{"compound": "tetragonal Ir₅Ni", "space_group": "P4/mmm", "system": "+2% biaxial strain in the (110) plane", "method": "HSE12", "average volume per atom [Å³ per atom]": 13.7}
{"compound": "trigonal GeNaSb", "space_group": "P3m1", "method": "WC", "elastic tensor component C44 [GPa]": 12.78, "Poisson's ratio (Voigt–Reuss–Hill average)": 0.251, "isotropic aggregate VP [km s⁻¹]": 3.541, "aggregate shear-wave velocity VS [km s⁻¹]": 2.040, "θD^el [K]": 222.4}
{"compound": "La2NCl", "space_group": "R-3m", "system": "on the lattice of La2CCl", "method": "DFT-PBEsol", "intrinsic resistivity at 300 K [micro-ohm cm]": 38.9}
{"compound": "trigonal Ga₂PdPt₃Y₂", "space_group": "P3m1", "method": "WC", "density of states N(E) averaged over approximately EF ± 0.2 eV [states/eV per atom]": 0.502}
{"compound": "trigonal CaI₆MgV", "space_group": "P312", "system": "+1% biaxial strain in the (0001) plane", "method": "MACE-MPA-0+D3(BJ) (machine-learned potential)", "remark": "without LO-TO splitting", "highest phonon wavenumber at q = 0 (without LO–TO splitting) [cm⁻¹]": 231}
{"compound": "rhombohedral AsAuSr₂", "space_group": "R3m", "method": "DFT-r2SCAN", "electron band mass [m_e]": 0.42}
{"compound": "Ca2ZnGa", "space_group": "Fm-3m", "method": "DFT-r2SCAN", "density of states N(E) averaged over approximately EF ± 0.2 eV [states/eV per atom]": 0.510, "mean Fermi speed [10⁵ m/s]": 7.280, "Drude plasma energy ħω_p averaged over directions [eV]": 5.448, "direction-averaged ρλ [10⁻¹⁶ Ω m²]": 13.80}
{"compound": "hexagonal Mg₃N₂", "space_group": "P6₃/mmc", "method": "MACE-MPA-0 (machine-learned potential)", "average volume per atom [Å³ per atom]": 12.7}